post-perovskite Fe₂O₃ ((001) in-plane biaxial strain of -0.8%) was studied in rigid-ion Morse (force field), where its strain-induced change in total energy equals 1.785 meV atom⁻¹ and its ⟨σ∥⟩ (tension positive) equals -4.036 GPa.

Within DFT-PBEsol, wurtzite MgSe (-0.75% [11̄00] uniaxial strain) is found to have a strain-induced change in total energy of 0.193 meV atom⁻¹ and a longitudinal stress in uniaxial tension (+) or compression (−) of -0.299 GPa.

Tl₃AsS₃ (R3m) (ε_biax = +1.6% in the (0001) plane, all other strains zero) was studied in LAK, where its strain-induced change in total energy equals 1.607 meV atom⁻¹ and its ⟨σ∥⟩ (tension positive) equals 0.602 GPa.

ZrTaMo₄ (Cmmm) (shear strain of +1.2% between the [010] and [001] directions) was studied in CHGNet 0.3.0 (machine-learned potential), where its strain-induced change in total energy equals 0.095 meV atom⁻¹ and its tangential stress equals 0.120 GPa.